Computed values

MACE-MPA-0 (machine-learned potential) predicts that rhombohedral Ta₂MoCo₉ (R3m) ((0001) in-plane biaxial strain of +1.6%) has a strain energy of 8.618 meV atom⁻¹ and a half-trace of the in-plane stress tensor (compression negative) of 6.994 GPa. rigid-ion Morse (force field) predicts that cubic TiSiO₄ (F4̄3m) (+2.4% shear, axes [110] and [001]) has a strain energy of 1.901 meV atom⁻¹ and a shearing stress (τ) of 1.266 GPa. PBEsol predicts that orthorhombic Si₃Ge₅ (Pmm2) ((100) in-plane biaxial strain of +1.5%) has a strain energy of 5.259 meV atom⁻¹ and a half-trace of the in-plane stress tensor (compression negative) of 2.557 GPa. PET-OMat-S (machine-learned potential) gives Cs3RbCl4 (Cmmm) (-1% biaxial strain in the (001) plane) a strain energy of 0.857 meV atom⁻¹ and a half-trace of the in-plane stress tensor (compression negative) of -0.387 GPa.